First-principles data

TaSi₃C₄ in P3m1, no. 156, vanadium atom occupying a Ta lattice site, 1 out of 4
functional: DFT-PBE
density of states within about 0.4 eV of the Fermi level: 0.216 states/eV per atom
spin polarisation near the Fermi level: -6.01 %
net spin moment of the cell: 1.551 μB
largest spin moment on one atom: 0.515 μB

Ti2WSi6 in C222
functional: PBEsol+SOC
density of states within about 0.4 eV of the Fermi level: 0.303 states/eV per atom